DFT results

| formula | system | functional | remark | shortest O–O distance between the molecule and the surface [Å] | height of the precursor Co atom above the topmost heavy atom of the undisturbed layer [Å] | q_Bader of the adsorbed molecule [e] |
|---|---|---|---|---|---|---|
| amorphous SiO2 with a methylated surface, used as a model of SiOCH, having 2.8 Si-CH3 and 1.4 OH per square nanometer | Co(CO)3(NO) adsorbed on a full inhibitor layer of (dimethylamino)trimethylsilane (bound by SiMe3(NMe2) + H* → SiC3H9* + C2H7N; 0.7 per nm²), in-plane cell area 1.45 nm² | r2SCAN+rVV10 | one patch of a glass that a learned potential made; the slab may have a lower form | 2.82 | -2.8 | -0.01 |